## low-density a-InGaZnO4 (ρ = 4.75 g/cm³), O atom (of a hydroxyl; neighbours Ga at 1.96 Å (which has 4 O), In at 2.20 Å (6 O), In at 2.49 Å (6 O); H at 0.982 Å; 0.98 Å from the defect) at interstitial H (charge +1; as a hydroxyl; nearest metals Zn at 2.4 Å, Ga at 2.5 Å, Ga at 2.6 Å, In at 2.8 Å and In at 3.0 Å)
LAK ΔSCF on r²SCAN geometries results
remark: a learned potential made the glass; includes a lasting rearrangement of the glass; without the cell's charged background, about 0.2 eV higher per unit of positive charge
O 1s binding energy relative to the average for oxygen in the defect-free film: 1.93 eV

## monoclinic Ga2O3, H(i)-O(i) pair, charge +1, on the O site with 3 Ga at 1.84 to 1.94 Å, atom: O with 1 H at 1.02 Å, 3 Ga at 1.95 to 2.11 Å and 1 O at 2.39 Å, 1.0 Å from the defect
HSE06 ΔSCF on r²SCAN geometries results
remark: such values missed their lab check
O 1s BE shift referenced to the same crystallographic site in the pristine host: 2.08 eV
O 1s binding energy minus its site-averaged value in the defect-free lattice: 1.85 eV

## fluorinated (-111) surface of monoclinic HfO2 with 18.3 F atoms per nm², O atom (bonded to H and C, and to Hf of the surface; donating an H bond to F) of intact adsorbed EtOH, surface coverage 0.76 nm⁻²
r²SCAN ΔSCF on r²SCAN+rVV10 geometries results
remark: not checked against measurements; the surface is metastable, as it has a lower form; a bond of the surface opens
core-level O 1s binding-energy shift (relative to O bonded to H and C in gaseous EtOH): 1.01 eV
initial-state part of the O 1s shift (relative to O bonded to H and C in gaseous EtOH): 2.92 eV
final-state (screening) part of the O 1s shift (relative to O bonded to H and C in gaseous EtOH): -1.91 eV

## dried amorphous SiO2 substrate with exposed, strained silicon sites and 1.4 × 10¹⁴ free OH groups per cm², O atom (bonded to H and C; accepting an H bond from O, donating an H bond to O) of intact adsorbed tBuCOOH, surface coverage 0.69 nm⁻²
r²SCAN ΔSCF on r²SCAN+rVV10 geometries results
remark: not checked against measurements; one small patch, and a learned potential made the glass; the surface is metastable, as it has a lower form; at best metastable, as a reacted form is lower
core-level O 1s binding-energy shift (relative to O bonded to H and C in gaseous tBuCOOH): 0.14 eV
initial-state part of the O 1s shift (relative to O bonded to H and C in gaseous tBuCOOH): 1.50 eV
final-state (screening) part of the O 1s shift (relative to O bonded to H and C in gaseous tBuCOOH): -1.36 eV

## amorphous Hf0.5Zr0.5O2 film on amorphous SiO2, O atom (bonded to 2 Hf at 2.05 Å and 1 Zr at 2.15 Å; 1.4 Å into the amorphous Hf0.5Zr0.5O2 from the interface) in a stack
PBEsol ΔSCF on HSE06 geometries results
remark: atoms' shifts narrowly missed their lab check; one small model of the interface
O 1s XPS peak shift towards higher binding energy from the average position inside the amorphous Hf0.5Zr0.5O2: 0.27 eV
initial-state contribution to the O 1s core-level shift relative to the mean line inside the amorphous Hf0.5Zr0.5O2: 0.07 eV
ΔBE(O 1s) from final-state screening (vs. a-Hf0.5Zr0.5O2 interior average): 0.20 eV

## SiO2 on (001) silicon under 1.5% in-plane biaxial compression, O atom (bonded to 2 Si at 1.63 to 1.69 Å with an angle of 117°; 3.3 Å from the defect's centre; 0.5 Å into the Si from the interface) at a Si dangling bond (backed by three Si, a model of the Pb1 centre) (charge 0; spin moment 1 μB; 1.0 Å into the Si from the interface) in a stack
HSE06 ΔSCF results
remark: atoms' shifts narrowly missed their lab check; one small model of the interface; the mean of any spin-split line; includes this model's interface dipole
O 1s chemical shift from the average binding energy in the bulk-like region of the amorphous SiO2 in the absence of the defect: -1.63 eV

## amorphous In-Ga-Zn-O (In:Ga:Zn = 1:3:6), O atom (of a hydroxyl; neighbours Ga at 1.89 Å (which has 4 O), Zn at 1.99 Å (4 O), Zn at 2.12 Å (5 O); H at 0.981 Å; 0.98 Å from the defect) at interstitial H (charge -1; as a hydroxyl; nearest metals Ga at 2.3 Å, Zn at 2.4 Å, Zn at 2.5 Å, Zn at 2.6 Å and Zn at 2.6 Å)
HSE06 ΔSCF on r²SCAN geometries results
remark: a learned potential made the glass; metals trap two of the electrons, and in HSE06 such forms are almost never as stable as charge +1; includes a lasting rearrangement of the glass; without the cell's charged background, about 0.2 eV higher per unit of positive charge
O 1s binding energy relative to the average for oxygen in the defect-free film: 1.77 eV

## α-Al2O3 (space group R-3c), Ge on Al's site next to a vacancy of O, charge -1, atom: O with 3 Al at 1.78 to 1.89 Å and 1 Ge at 2.14 Å, 2.1 Å from the defect
HSE06 ΔSCF on r²SCAN geometries results
remark: such values missed their lab check
O 1s core-level binding energy shift from the defect-free crystal: -1.51 eV

## amorphous HfO2 between Ti3AlC(001) electrodes, O atom (bonded to 2 Hf at 2.00 to 2.03 Å and 1 Ti at 2.00 Å; 2.8 Å from the defect's centre; 2.0 Å into the amorphous HfO2 from the electrode's outer plane) at an O vacancy (1.8 Å into the amorphous HfO2 from the electrode's outer plane) in a stack
r²SCAN ΔSCF results
remark: atoms' shifts narrowly missed their lab check; one small model of the interface; the stack's own moments are left out
ΔEB(O 1s) relative to the same atom in the defect-free system: -0.02 eV

## La2O3(0001) (hexagonal, hydroxylated, 10.0 OH/nm²), surface O atom (bonded to 2 H and 2 La; donating an H bond to O, donating an H bond to S; 0.1 Å above the adsorbate-free surface's top heavy atom) beside reacted EtSH (split into C2H5S (on La) and H (on O)), surface coverage 0.83 nm⁻²
HSE06 ΔSCF on r²SCAN+rVV10 geometries results
remark: its lab check passed, but had no case like this; one of several forms of this termination; the surface is metastable, as it has a lower form; the substrate's O line converged slowly; other products may be lower; a little less sure, as it converged slowly
ΔBE(O 1s) vs. the substrate peak: 3.96 eV

## a-GaZnO (Ga:Zn = 1:1), O atom (neighbours Ga at 1.91 Å (which has 4 O), Ga at 1.91 Å (4 O), Zn at 2.01 Å (3 O), Zn at 2.14 Å (4 O); 2.68 Å from the defect) at an O vacancy holding one H (charge +1; as H on metal; the missing O was bonded to 1 Ga and 3 Zn; nearest metals Zn at 1.7 Å, Zn at 1.8 Å, Zn at 2.6 Å, Ga at 3.2 Å and Ga at 3.2 Å)
HSE06 ΔSCF on r²SCAN geometries results
remark: not checked against measurements; a learned potential made the glass; includes a lasting rearrangement of the glass; without the cell's charged background, about 0.2 eV higher per unit of positive charge
O 1s binding energy relative to the average for oxygen in the defect-free film: 0.84 eV

## pristine GaN (10-10) facet, O atom (in CH3O; bonded to C, and to Ga of the surface) of reacted MeOH (split into CH3O (on Ga) and H (on N)), surface coverage 1.01 nm⁻²
r²SCAN ΔSCF on r²SCAN+rVV10 geometries results
remark: not checked against measurements; other products may be lower
ΔBE(O 1s) vs. O bonded to H and C in MeOH(g): -3.74 eV
initial-state part of the O 1s shift (relative to O bonded to H and C in gaseous MeOH): -0.94 eV
final-state (screening) part of the O 1s shift (relative to O bonded to H and C in gaseous MeOH): -2.80 eV

## amorphous HfO2 on monolayer WS2, O atom (bonded to 3 Hf at 2.06 to 2.11 Å; 1.5 Å into the amorphous HfO2 from the interface) in a stack
r²SCAN ΔSCF on HSE06+D3(BJ) geometries results
remark: atoms' shifts narrowly missed their lab check; one small model of the interface
O 1s XPS peak shift towards higher binding energy from the average position inside the amorphous HfO2: -0.15 eV

## pristine NiAl (110) facet, O atom (bonded to 2 H, and to Al of the surface) of intact adsorbed H2O, surface coverage 1.08 nm⁻²
RPBE ΔSCF on r²SCAN+rVV10 geometries results
remark: not checked against measurements
O 1s CLS relative to O coordinated to 2 H in an isolated H2O molecule, with the pre-adsorption surface work function added: -1.20 eV

## amorphous In-Ga-Zn-O (In:Ga:Zn = 5:1:3), O atom (neighbours Zn at 1.94 Å (which has 4 O), In at 2.16 Å (6 O), In at 2.17 Å (6 O), In at 2.23 Å (6 O)), melt-quench model no. 4, without defects
LAK ΔSCF on r²SCAN geometries results
remark: not checked against measurements; a learned potential made the glass
O 1s binding energy relative to the average for oxygen in the defect-free film: 0.07 eV

## amorphous Al2O3 on amorphous InGaZnO4, O atom (bonded to 1 Ga at 1.88 Å, 2 Zn at 2.04 to 2.06 Å and 1 In at 2.32 Å; 6.6 Å into the amorphous InGaZnO4 from the interface) in a stack
r²SCAN ΔSCF on HSE06 geometries results
remark: atoms' shifts narrowly missed their lab check; one small model of the interface
O 1s XPS peak shift towards higher binding energy from the average position inside the amorphous InGaZnO4: 0.47 eV